MgO [Fm-3m], vacancy of Mg, charge -1, spin 1/2, about C4v symmetry, nucleus: Mg with 6 O at 2.01 to 2.22 Å, 2.22 Å from the atom with the most spin / DD-PBE0 on HSE06 geometries (remark: HSE06, which gave the structure, may spread the hole too far) / quadrupole coupling eQVzz/h of ²⁵Mg: 6.74 MHz / net spin on the atom (in its Voronoi cell): 0.011 electrons